Simulation summary

Formula; System; Method; Remark; Lower limit of the ALD temperature window (scanned from 50 to 400 °C) [°C]
ABC-type thermal ALD of CoSi2 (A = CoCp(CO)2, B = SiH4, C = H2) on CoSi2(110) with Co/Si termination; doses: 10 Pa for 2 s then 100 Pa for 10 s then 100 Pa for 10 s, with 5 s purges; a mean-field microkinetic model on RPBE//rev-vdW-DF2 (worse than guessing on published processes); "this model missed its lab check; the precursor already loosens a ligand as it lands; the model has no sink for the precursor's carbon, so any that stays limits growth"; 400